Computed values

PdAu<sub>2</sub>Sn<sub>6</sub> (100) surface in C2/m, #12, 5.0 Å film / vdW-DF-cx (remark: doubtful: it includes the strain energy of another functional's geometry) / surface energy: 0.83 J/m^2
PtNi<sub>3</sub> (11-20) surface in R-3m, #166, 7.8 Å film / r2SCAN meta-GGA / surface energy: 2.16 J/m^2
IrRhZnSn (110) surface in F-43m, #216, 11.0 Å film / MACE-MPA-0 (machine-learned potential) / surface energy: 1.15 J/m^2
CoNi<sub>2</sub> (001) surface in I4<sub>1</sub>/amd, #141, 15.5 Å film / PET-OMat-S (machine-learned potential) / surface energy: 2.62 J/m^2
TaRuCoZn (110) surface in F-43m, #216, 16.9 Å film / r2SCAN+rVV10 / surface energy: 3.02 J/m^2
TaAlB (100) surface in Cmcm, #63, 9.9 Å film / HISS (remark: doubtful: it includes the strain energy of another functional's geometry) / surface energy: 3.31 J/m^2
SnMoO<sub>4</sub> (110) surface in I4<sub>1</sub>md, #109, 4.7 Å film / N12 (remark: not the ground state; doubtful: it includes the strain energy of another functional's geometry) / surface energy: 0.07 J/m^2
VWAsP (010) surface in Pmn2<sub>1</sub>, #31, 11.4 Å film / r2SCAN meta-GGA / surface energy: 2.13 J/m^2